DFT results

Formula & Symmetry & Functional & Result \\
\hline
FeMn$_{2}$GeC & No. 12 & r2SCAN + spin-orbit coupling & MAE per unit volume 0.46 MJ/m³; magnetocrystalline anisotropy energy 0.059 meV per magnetic atom \\
Al$_{4}$NiBa & No. 51 & r2SCAN meta-GGA & wavelength of the dip in reflectivity 630 nm; reflectance at the dip minimum 51 % \\